{"compound": "monoclinic Ba₄Mn₃CrS₈O₃₂", "space_group": "C2", "method": "r2SCAN+U", "volume [Å³ per atom]": 14.4}
{"compound": "monoclinic SnAl₃MgN₅", "space_group": "P2₁", "method": "r²SCAN", "volume [Å³ per atom]": 11.7}
{"compound": "GeSi9", "space_group": "Pbam", "system": "no spin", "method": "HSE", "volume [Å³ per atom]": 20.6}
{"compound": "Ti5BSb3", "space_group": "P63/mcm", "method": "r²SCAN", "volume [Å³ per atom]": 16.8}